Calculated properties

HISS run on monoclinic HfO2, C–H complex (C_O–H_i), oxygen site having 4 hafnium neighbours, mean distance 2.20 Å, excess of spin-up over spin-down worth 1 μB at charge -2 and 0 μB at charge -3 (remark: one charge is never the lowest (negative U); the pair isn't bound at some charges; the host also self-traps holes; such values missed their lab check) finished: emission linewidth at 0 K for hole capture by the -3 charge state = 0.51 eV